First-principles data

Within GGA-PBEsol, F₃Li₂Rb (space group Immm) is found to have a lowest ω_opt(Γ) (< 0 if imaginary) of 96.10 cm^-1.
FeGeSc (space group I4/mmm) was studied in SevenNet-0 (machine-learned potential) (remark: doubtful: it relaxed to a cell whose proportions differ from the given one's by over 8%), where its lowest ω_opt(Γ) (< 0 if imaginary) equals 87.43 cm^-1.
Within MACE-MPA-0 (machine-learned potential), FeLiN (space group Pmn2₁) is found to have a lowest ω_opt(Γ) (< 0 if imaginary) of 75.60 cm^-1.
Within PET-OMAD-S (machine-learned potential), Ga₃Ge₂Y₃Zn (space group P6̄2m) is found to have a lowest ω_opt(Γ) (< 0 if imaginary) of 71.53 cm^-1.
Ni2AuIn (space group I-4m2) was studied in GGA-PBEsol, where its lowest ω_opt(Γ) (< 0 if imaginary) equals 122.7 cm^-1.
Within GGA-PBEsol, Al₂GeS (space group I4̄2d) is found to have a lowest ω_opt(Γ) (< 0 if imaginary) of 86.25 cm^-1.
Within PET-MAD-S 1.6 (machine-learned potential), Cu₂S₃SeSiZn (space group Cm) is found to have a lowest ω_opt(Γ) (< 0 if imaginary) of 70.76 cm^-1.
Within GGA-PBEsol, WPt5 (space group Cmmm) is found to have a lowest ω_opt(Γ) (< 0 if imaginary) of 93.72 cm^-1.
Within PET-OMAD-S+D3(BJ) (machine-learned potential), Ga6Te2Se3S (space group Cm) is found to have a lowest ω_opt(Γ) (< 0 if imaginary) of 46.73 cm^-1.
ScVO4 (space group P2/c) was studied in PET-OMat-S (machine-learned potential), where its lowest ω_opt(Γ) (< 0 if imaginary) equals 82.26 cm^-1.
Ga₂HfZr (space group I4₁md) was studied in MACE-MPA-0 (machine-learned potential), where its lowest ω_opt(Γ) (< 0 if imaginary) equals 53.39 cm^-1.
Within SevenNet-l3i5 (machine-learned potential), CCrGeMn₂ (space group I4/mcm) is found to have a lowest ω_opt(Γ) (< 0 if imaginary) of 41.55 cm^-1.
Pd5Te2 (space group C2/m) was studied in GGA-PBEsol, where its lowest ω_opt(Γ) (< 0 if imaginary) equals 15.28 cm^-1.
Within GGA-PBEsol, CoCs₃H₆ (space group Fm3̄m) is found to have a lowest ω_opt(Γ) (< 0 if imaginary) of 64.35 cm^-1, an average ε∞ of 4.270, a n_avg (long-wavelength limit, mean over directions) of 2.067 and a birefringence (ne − no) of 0.000.
Within rVV10, PtS₄Se₂Sn₂ (space group Cm) (remark: doubtful: it relaxed to a cell whose proportions differ from the given one's by over 8%) is found to have a lowest ω_opt(Γ) (< 0 if imaginary) of 55.00 cm^-1.
Within SevenNet-0 (machine-learned potential), Ge₃MoNb₄ (space group I4/mcm) is found to have a lowest ω_opt(Γ) (< 0 if imaginary) of 62.02 cm^-1.
Within PET-OMat-S (machine-learned potential), AgAlCaY (space group F4̄3m) is found to have a lowest ω_opt(Γ) (< 0 if imaginary) of 81.16 cm^-1.
CaIr₂Ti₂ (space group I4/mmm) was studied in GGA-PBEsol, where its lowest ω_opt(Γ) (< 0 if imaginary) equals 109.8 cm^-1.
Within MACE-MPA-0 (machine-learned potential), IrNiScTi (space group F4̄3m) is found to have a lowest ω_opt(Γ) (< 0 if imaginary) of 88.21 cm^-1.
Within GGA-PBEsol, Ge₄Sn₃ (space group C2/m) is found to have a lowest ω_opt(Γ) (< 0 if imaginary) of 43.86 cm^-1.
Within GGA-PBEsol, TaTiW₄ (space group Cmmm) is found to have a lowest ω_opt(Γ) (< 0 if imaginary) of 143.8 cm^-1.
MgZr2Ir3 (space group P4/mmm) was studied in GGA-PBEsol, where its lowest ω_opt(Γ) (< 0 if imaginary) equals 82.80 cm^-1.
Mo₂Ru₃W (space group P6̄m2) was studied in PET-OMat-S (machine-learned potential), where its lowest ω_opt(Γ) (< 0 if imaginary) equals 52.76 cm^-1.
Within PET-MAD-S 1.6+D3(BJ) (machine-learned potential), At₃CsK₂ (space group P3̄m1) is found to have a lowest ω_opt(Γ) (< 0 if imaginary) of 28.88 cm^-1.
Cu₂NiSr (space group R3m) was studied in PET-OMat-S (machine-learned potential), where its lowest ω_opt(Γ) (< 0 if imaginary) equals 66.77 cm^-1.
Within PET-OMat-S (machine-learned potential), AuBi₂Pd₃Sb₆ (space group R3̄) is found to have a lowest ω_opt(Γ) (< 0 if imaginary) of 27.34 cm^-1.
IrPS₃Se (space group C2/m) was studied in rVV10, where its lowest ω_opt(Γ) (< 0 if imaginary) equals 88.26 cm^-1.
Within PET-OMat-S (machine-learned potential), AgAu₂GaSc₄ (space group R3̄m) is found to have a lowest ω_opt(Γ) (< 0 if imaginary) of 45.27 cm^-1.
Within r2SCAN meta-GGA, CFe₂Ge₂LaY (space group Cm) is found to have a lowest ω_opt(Γ) (< 0 if imaginary) of 109.0 cm^-1.
Co₅Mn₆Ni (space group Immm) was studied in MEAM (force field), where its lowest ω_opt(Γ) (< 0 if imaginary) equals -66.36 cm^-1.
Within GGA-PBEsol, CuPt₂Zn (space group R3̄m) is found to have a lowest ω_opt(Γ) (< 0 if imaginary) of 54.90 cm^-1.
MnAu2Ga (space group Fm-3m) was studied in r2SCAN meta-GGA, where its lowest ω_opt(Γ) (< 0 if imaginary) equals 75.30 cm^-1.